Simulation summary

With GW (G0W0 from PBE), we obtain for In2AlP3 [I-4m2] a calculated E_g of 1.95 eV.
With HSE06@PBE, we obtain for ferroelectric orthorhombic ZrO2 (+0.5% (001) biaxial strain) a calculated E_g of 5.90 eV. Measurements on unstrained ZrO2 (phase not stated) find a band gap of 5.8 eV.
With PBE, we obtain for K4AgAuSbAs [Cm] an effective mass of electrons of 0.33 m0.
Calculations on cubic InP [F-43m] (+1.2% (110) biaxial strain) with GFN1-xTB (tight binding) yield a strain energy per atom of 2.652 meV/atom and a mean in-plane normal stress in the tension-positive convention of 1.338 GPa.